Simulation summary

## 4H-SiC in P63mc, Ge on Si's site next to interstitial H, 4H polytype, charge +1, Cs symmetry, atom: the defect's H, with 1 C and 1 Si as neighbours
r2SCAN meta-GGA results
on-site IFC along the stiffest principal axis (rest of the lattice fixed): 25.8 eV/Å²
intermediate principal value of the onsite force-constant tensor Φ_ii (all other atoms clamped): 3.36 eV/Å²
on-site force constant along the softest direction (all other atoms fixed): 0.99 eV/Å²
harmonic ZPE(H) − ZPE(D): 71 meV

## monoclinic hafnium dioxide in P21/c, point defect F_O, charge +1, at a 3-fold site of O, C1 symmetry, atom: the defect's F, with 3 Hf and 2 O as neighbours
r2SCAN meta-GGA results
on-site IFC along the stiffest principal axis (rest of the lattice fixed): 15.4 eV/Å²
intermediate principal value of the onsite force-constant tensor Φ_ii (all other atoms clamped): 8.63 eV/Å²
on-site force constant along the softest direction (all other atoms fixed): 3.07 eV/Å²

## low quartz (silicon dioxide), (C_O–C_Si) defect complex, charge +2, C1 symmetry, atom: the other of the defect's two C, with 1 O, 1 C and 1 Si as neighbours
r2SCAN meta-GGA results
on-site IFC along the stiffest principal axis (rest of the lattice fixed): 65.1 eV/Å²
intermediate principal value of the onsite force-constant tensor Φ_ii (all other atoms clamped): 31.7 eV/Å²
on-site force constant along the softest direction (all other atoms fixed): 15.8 eV/Å²

## c-elemental silicon, (C_Si–Zn_Si) defect complex, charge 0, C3v symmetry, atom: the defect's C, with 3 Si and 1 Zn as neighbours
r2SCAN meta-GGA results
remark: a nearby empty level may soften the modes too much; another spin is lower in r2SCAN
on-site IFC along the stiffest principal axis (rest of the lattice fixed): 15.8 eV/Å²
intermediate principal value of the onsite force-constant tensor Φ_ii (all other atoms clamped): 15.4 eV/Å²
on-site force constant along the softest direction (all other atoms fixed): 11.1 eV/Å²

## β-Si3N4 in P63/m, O on N's site next to interstitial O, charge 0, Cs symmetry, atom: the defect's O with the shorter distance to its nearest Si, with 1 Si as neighbours
r2SCAN meta-GGA results
on-site IFC along the stiffest principal axis (rest of the lattice fixed): 32.6 eV/Å²
intermediate principal value of the onsite force-constant tensor Φ_ii (all other atoms clamped): 6.03 eV/Å²
on-site force constant along the softest direction (all other atoms fixed): 3.75 eV/Å²

## sapphire (aluminium oxide), (N_O–V_Al) defect complex, charge +4, C1 symmetry, atom: the defect's N, with 3 O as neighbours
r2SCAN meta-GGA results
on-site IFC along the stiffest principal axis (rest of the lattice fixed): 89.1 eV/Å²
intermediate principal value of the onsite force-constant tensor Φ_ii (all other atoms clamped): 55.8 eV/Å²
on-site force constant along the softest direction (all other atoms fixed): 15.4 eV/Å²